DFT results

According to HSE06, interstitial N$_2$ in amorphous Ga-Zn-O (Ga:Zn = 1:1) (mean over near-void sites) (remark: a learned potential made the glass; not checked against measurements; a lower hop is often missed; one hop doesn't show how mobile it is) has a lowest single-hop barrier (charge 0, N2 moves to another place) of 1.54 eV.

At the TASK level, a Ga vacancy near the interface of Al2O3 on As-terminated In0.5Ga0.5As(001) (2.4 Å into the In0.5Ga0.5As from interface 1, the upper As-terminated (001) face of In0.5Ga0.5As against Al2O3, at a site bonded to 4 As) (remark: one site in one model; one charge is only metastable; includes a wider rearrangement of the stack; not converged with the cell's size; a lower state of another sort isn't counted; the same calculation in HSE06 missed its lab check) shows a transition level above valence band of In0.5Ga0.5As (0/-1) of -0.69 eV.